DFT results

[ωB97M-V/SMD//B3LYP-D4] the third transition state in the aqueous cleavage of the Si-O bond of Si(OH)3-OAs(OH)2 (a cluster model of arsenic-doped oxide) by HF with H3O⁺, 3 further explicit waters, etchant at 1 mol/L, its parts already together, associative path; at this point: H transfer: Si-O Wiberg bond order (bond to the leaving group) = 0.49, intrinsic atomic orbital charge on the central Si = 1.91 e, intrinsic atomic orbital charge on the leaving O = -0.85 e
[ωB97M-V/SMD//B3LYP-D4] second reaction intermediate (IM2) in the aqueous-phase Si–O scission of the SiO2 model cluster Si(OH)3-OSi(OH)3 by H3PO4, 3 further explicit waters, etchant at 1 mol/L, associative path; at this point: adduct: Si-O Wiberg bond order (bond to the leaving group) = 0.38, intrinsic atomic orbital charge on the central Si = 1.89 e, intrinsic atomic orbital charge on the leaving O = -0.85 e
[ωB97M-V/SMD//B3LYP-D4] fourth intermediate in the aqueous cleavage of the Si-O bond of Si(OSiH3)2(OH)-OH (a cluster model of SiO2) by HF with H3O⁺, 3 further explicit waters, etchant at 1 mol/L, its parts already together, associative path; at this point: adduct: Si-O Wiberg bond order (bond to the leaving group) = 0.40, intrinsic atomic orbital charge on the central Si = 1.93 e, intrinsic atomic orbital charge on the leaving O = -0.70 e, Si-F Wiberg bond order (new bond) = 0.51
[ωB97M-V/SMD//B3LYP-D4] first intermediate along the pathway for aqueous Si–O cleavage by H3PO4 in SiO2 modeled as the Si(OSiH3)F2-OSiH3 cluster, 3 further explicit waters, etchant at 1 mol/L, associative path; at this point: adduct: Si-O Wiberg bond order (bond to the leaving group) = 0.66, intrinsic atomic orbital charge on the central Si = 1.96 e, intrinsic atomic orbital charge on the leaving O = -0.99 e
[ωB97M-V/SMD//B3LYP-D4] second transition state in the aqueous cleavage of the Si-O bond of Si(OH)3-OHf(OH)3 (a cluster model of a silicate of Hf) by HF with H3O⁺, 3 further explicit waters, etchant at 1 mol/L, its parts already together, associative path; at this point: 2 H transfers: Si-O Wiberg bond order (bond to the leaving group) = 0.54, intrinsic atomic orbital charge on the central Si = 1.90 e, intrinsic atomic orbital charge on the leaving O = -0.90 e
[ωB97M-V/SMD//B3LYP-D4] the second intermediate in the aqueous cleavage of the Si-O bond of Si(OSiH3)3-OH (a cluster model of SiO2) by water, 3 further explicit waters, in pure water, associative path; at this point: adduct: Si-O Wiberg bond order (bond to the leaving group) = 0.67, intrinsic atomic orbital charge on the central Si = 1.86 e, intrinsic atomic orbital charge on the leaving O = -0.87 e
[ωB97M-V/SMD//B3LYP-D4] first intermediate in the aqueous cleavage of the Si-O bond of SiF3-OSi(CH3)3 (a cluster model of a silylated oxide or low-k film) by water (helped by H3PO4), 3 further explicit waters, etchant at 1 mol/L, associative path; at this point: adduct: Si-O Wiberg bond order (bond to the leaving group) = 0.74, intrinsic atomic orbital charge on the central Si = 2.02 e, intrinsic atomic orbital charge on the leaving O = -1.01 e
[ωB97M-V/SMD//B3LYP-D4] third intermediate in the aqueous cleavage of the Si-O bond of SiF3-OSiH3 (a cluster model of SiO2) by F⁻ with NH4⁺, 3 further explicit waters, etchant at 1 mol/L, its parts already together, associative path; at this point: adduct: Si-O Wiberg bond order (bond to the leaving group) = 0.35, intrinsic atomic orbital charge on the central Si = 1.97 e, intrinsic atomic orbital charge on the leaving O = -0.84 e